Calculated properties

Task: estimate the r2SCAN shifted to the HSE06 gap result for BaV2O6 [C2/m].
Answer: RI at 589 nm (along b) 1.92, principal index of refraction at λ = 589 nm with vibration direction 10° from c 1.97 and 589 nm refractive index along an indicatrix axis inclined at 23° to a 2.07

Q: What does DFT (r2SCAN) give for HgCoNpO6 (mercury cobalt neptunium oxide) [#163]?
A: The band gap E_g neglecting spin-orbit coupling (r2SCAN) is 0.14 eV.

Task: estimate the DFT (r2SCAN) result for the Sr-Cu-Au-Al compound Sr2CuAu3Al4 [#115].
Answer: E_f -0.6 eV atom⁻¹

Q: What does r2SCAN+rVV10 give for CsAgThSe3 [Cmcm]?
A: The Cs 5p electron count per atom (filled states) is 6.0, the band center ε_5p − E_VBM of occupied Cs states is -7.84 eV, the Ag 4d electron count per atom (filled states) is 9.8, the band center ε_4d − E_VBM of occupied Ag states is -3.50 eV, the Th 6d electron count per atom (filled states) is 2.3 and the Th 5f electron count per atom (filled states) is 0.7.

Task: estimate the DFT (r2SCAN) result for HfCr4Al [F-43m].
Answer: L* value 78, a* -1, colour coordinate b* 1 and CIELAB chroma 1

Q: What does DFT (r2SCAN) give for the Co-Rh-Pd compound Co4RhPd [#216]?
A: The imaginary part of the interband dielectric function at 3 eV is 20 and the imaginary part of the interband dielectric function at 5 eV is 5.4.

Task: estimate the DFT (r2SCAN) result for BaCaNi3Ge2 (barium calcium nickel germanide) [#51].
Answer: imaginary part of the interband dielectric function at 0.5 eV 45, imaginary part of the interband dielectric function at 0.75 eV 38, imaginary part of the interband dielectric function at 1 eV 31, imaginary part of the interband dielectric function at 1.25 eV 27, imaginary part of the interband dielectric function at 1.5 eV 21 and imaginary part of the interband dielectric function at 2 eV 12

Q: What does DFT (r2SCAN) give for Na2PaUS6 (sodium protactinium uranium sulfide) [#14]?
A: The effective mass of conduction electrons along a direction inclined 21° to the reciprocal lattice vector a* is 4.1 mₑ and the m_e* along b is 5.2 mₑ.

Q: What does DFT (r2SCAN) give for Sc6Ge2SiTe3 [#12]?
A: The L* value is 69, the a* is 4, the colour coordinate b* is 0.00 and the CIELAB chroma is 4.

Task: estimate the DFT (r2SCAN) result for the Ni-Pt-Zn compound NiPt3Zn [#12].
Answer: NN Pt–Zn separation 2.63 Å and NN Ni–Pt separation 2.64 Å

Q: What does DFT (r2SCAN) give for PtRh2Te2 (platinum rhodium telluride) [#72]?
A: The unscreened Drude plasma energy is 2.96 eV, the minimum principal-axis bare plasma energy ħω_p,min is 2.67 eV, the ħω of the lowest plasmon is 20.87 eV, the total solar absorptance of an opaque surface is 43 %, the T_vis of a 10 nm film is 23 % and the width of the photon-energy range with hyperbolic dispersion is 0.00 eV.

Q: What does DFT (r2SCAN) give for CsPuO5C [#194]?
A: The net spin moment is 0.0 μ_B/atom.

Task: estimate the r2SCAN+rVV10 result for Y2Se (yttrium selenide) [#63].
Answer: E_f -1.3 eV atom⁻¹

Q: What does r2SCAN+U give for RbLa2CoO5 [P4/mbm]?
A: The energy above hull (E_hull) is 21 meV atom⁻¹ and the mass density is 6.06 g/cc.

Q: What does DFT (r2SCAN) give for the Gd-Mg compound GdMg [#123]?
A: The G-modulus is 24.6 GPa, the Young's modulus E is 61.6 GPa, the Poisson ratio is 0.25, the mass density is 5.33 g/cc, the inverse volume compressibility is 40.9 GPa and the Ranganathan–Ostoja-Starzewski anisotropy index is 2.3.
As measured, GdMg (CsCl type, Pm-3m) has a density of 5.442 g/cm³ (powder, 302 K, X-ray diffraction).

Q: What does r2SCAN+U give for CsRb2UF6 (cesium rubidium uranium fluoride) [#146]?
A: The mean Bader charge on cesium atoms is 0.92 e, the mean Bader charge on rubidium atoms is 0.90 e, the mean Bader charge on uranium atoms is 2.33 e and the mean Bader charge on fluorine atoms is -0.84 e.